DFT results

F at the Σ5 (210)[001] symmetric tilt grain boundary of Ir (fcc) (1.21 solute atoms per nm²) was studied in RPBE (remark: the same calculation in r2SCAN missed its lab check), where its energy change on moving the solute from its most stable bulk Ir site to the most stable segregation site (negative if bound) equals -1.34 eV.